We ran r2SCAN and r2SCAN+rVV10 on γ-indium(III) selenide and found that its max. EO coefficient rij is 3.52 pm/V, its maximum electro-optic figure of merit n³r is 61.1 pm/V and its highest n³r normalized by the relative permittivity in the field direction is 3.22 pm/V.